compound; case; theory; remark; first-neighbour distance of the Pt atom [Å]
platinum interstitial in amorphous Al2O3; q = -1, ensemble mean over amorphous models, lowest-energy site in each; DFT-r2SCAN; "this method missed its lab check; a learned potential made the glass"; 2.28